Calculated properties

Compound  System  Functional  Mean length of the C-Mo bonds to the surface [Å]  Mean length of the N-Mo bonds to the surface [Å]  Mean Bader charge of a molecule's largest adsorbed fragment [e]  Change in the cell's dipole moment from the uninhibited surface (positive if its positive end points outward) [e Å]
bare Mo(110)  full inhibitor layer of pentanenitrile (bound by BuCN → C5H8N* + ½ H2), 1.54 nm² cell, 2.6 molecules per nm²  r2SCAN+rVV10  2.35  2.09  -1.84  1.13